Computed values

Formula, Symmetry, Case, measured, Functional, Remark, Result
trigonal ScGe2SbTe5, P3m1, "neutral vacancy on the tellurium sublattice (next to 3 Ge and 3 Sc), 36-atom cell, from the pure elements", -, MACE-MPA-0 (machine-learned potential), doubtful: it includes the strain energy of another functional's geometry, formation energy 2.55 eV
trigonal Ge3C, P3m1, "neutral antisite germanium on the carbon sublattice (site 1 of 2), 32-atom cell", -, PBE, -, mean outward shift of the defect site's first shell of neighbours 0.260 Å; largest shift of a host atom 0.460 Å
L12 LaSn3, -, "(1 1 1) face, 8.3 Å film", -, PBEsol, doubtful: it includes the strain energy of another functional's geometry, surface energy 0.65 J/m2
orthorhombic BaTiO3, Cmm2, "nitrogen substituting for oxygen (6-fold site), under +2.4% of biaxial strain in the (110) plane, 1 in 18", -, MACE-MPA-0 (machine-learned potential), -, substitution energy 4.55 eV
tetragonal Si2GeC, P-4m2, -, -, PBE, -, density 3.821 g/cm³; mean distance to the nearest neighbour 2.080 Å; mean distance from C to its 4 nearest neighbours 1.998 Å; mean distance from Ge to its 4 nearest neighbours 2.327 Å
rhombohedral ordered Si0.5Sn0.5, R-3m, "(0001) face, 20.6 Å film, hydrogen-capped", -, HSE06@PBE, -, calculated band gap 1.13 eV
orthorhombic In2Al2P3As, Amm2, -, -, HSE06, -, calculated band gap 2.05 eV
2H-BaCoO3, P63/mmc, "neutral Ba vacancy, 30-atom cell", -, PBEsol, -, mean outward shift of the defect site's first shell of neighbours 0.052 Å; largest shift of a host atom 0.088 Å
monoclinic Al5GaSb6, Cm, "(0 1 0) face, 13.2 Å film", -, r²SCAN, -, surface energy 0.67 J/m2
rhombohedral ordered AlP0.5Sb0.5, R3m, "(11-20) face, 18.5 Å film", -, PET-OMAD-S+D3(BJ) (machine-learned potential), -, surface energy 0.85 J/m2
wurtzite AlN, P63mc, "(10-10) surface, 10.8 Å film", "AlN (P63mc): ionisation energy = 9.5 eV (air-exposed epitaxial film, unchanged after sputter and anneal, synchrotron ARUPS)", HSE06, -, ionization potential 6.46 eV
tetragonal WO3, P4/nmm, "phosphorus substituting for oxygen (next to 1 W), 1 in 24", -, PBE, "doubtful: the moment doesn't fit the electron count, so bands are partly filled on this k-mesh", net spin moment of the cell 1.222 μB; largest spin moment on one atom 0.401 μB
tetragonal InLiO, P4/mmm, "(1 1 0) face, 8.3 Å film", -, LDA, -, surface energy 0.62 J/m2
fcc Ir, -, "neutral interstitial hydrogen, 36-atom cell, from the pure elements", -, r²SCAN, -, formation energy 1.06 eV
hexagonal H4NF, P6_3mc, "(10-10) face, 7.5 Å film", -, r²SCAN, -, electron affinity 0.66 eV
trigonal ordered GaSe0.75S0.25, P3m1, "silicon substituting for gallium (site 3 of 4), 1 in 16", -, PBE+D3, doubtful, net spin moment of the cell 0.005 μB; largest spin moment on one atom 0.000 μB